Compound; Case; Theory; Remark; Core-level C 1s binding-energy shift (relative to C bonded to 3 F and C in gaseous Hhfac, a mean over 2 such atoms) [eV]
α-cristobalite SiO2(101) surface with 2.4 OSi(CH3)3 and 2.4 OH groups per nm²; "C atom (in C5H2F6O2; bonded to 3 F and C; one of 2 alike) of reacted hexafluoroacetylacetone (enol) (turned into C6H5F6O2 (with CH3 from the slab, on Si)), coverage = 0.61/nm2"; PBEsol ΔSCF on r2SCAN+rVV10 geometries; "not checked against measurements; one of several forms of this termination; other products may be lower"; -1.72